First-principles data

crystal & symmetry & system & theory & remark & energy relative to the I-4 order [meV/atom] \\
\hline
ordered Mg$_{0.25}$Zn$_{0.5}$Hg$_{0.25}$Se & No. 40 & - & HSE03 & doubtful: it includes the strain energy of another functional's geometry & 3.284 \\
Be1 Ge1 P4 Sn1 Zn1 & #40 & - & vdW-DF2 & doubtful: it includes the strain energy of another functional's geometry & 26.29 \\
InAg$_{2}$AsS$_{4}$ & No. 39 & - & HSE & doubtful: it includes the strain energy of another functional's geometry & -55.69 \\
BiAgSiSe$_{4}$ & No. 5 & chemically ordered, C2 & vdW-DF2 & doubtful: it includes the strain energy of another functional's geometry & 50.27 \\
ordered AgCl$_{0.5}$I$_{0.25}$Br$_{0.25}$ & No. 42 & - & r²SCAN0 & doubtful: it includes the strain energy of another functional's geometry & 1.770 \\
In$_{2}$AgLiSe$_{4}$ & No. 39 & - & HSE & doubtful: it includes the strain energy of another functional's geometry & 43.19 \\
Pb$_{2}$MgCaP$_{4}$ & No. 121 & - & MACE-MPA-0 (machine-learned potential) & - & 8.125 \\
InCuAg$_{2}$S$_{4}$ & No. 42 & - & N12 & doubtful: it includes the strain energy of another functional's geometry & -0.676 \\
AgLiIn2Te4 & P1 & - & LDA & doubtful: it includes the strain energy of another functional's geometry & 34.13 \\
ordered Mg$_{0.5}$Cd$_{0.5}$GeAs$_{2}$ & No. 1 & - & GGA-PBEsol & - & 0.302 \\
AgBaPO$_{4}$ & No. 113 & - & rSCAN & doubtful: it includes the strain energy of another functional's geometry & 63.19 \\
CuAg$_{2}$NTe$_{4}$ & No. 121 & - & HSEsol & doubtful: it includes the strain energy of another functional's geometry & 93.35 \\
Zn$_{2}$SnCdTe$_{4}$ & No. 40 & - & OFR2 & doubtful: it includes the strain energy of another functional's geometry & 2.435 \\
ordered CdSn$_{0.5}$Ge$_{0.5}$P$_{2}$ & No. 39 & - & HSEsol & doubtful: it includes the strain energy of another functional's geometry & 32.71 \\
AgCuMgI$_{4}$ & No. 40 & - & MS2 & doubtful: it includes the strain energy of another functional's geometry & 7.201 \\
In$_{2}$AgNaSe$_{4}$ & No. 42 & - & r²SCANh & doubtful: it includes the strain energy of another functional's geometry & 17.33 \\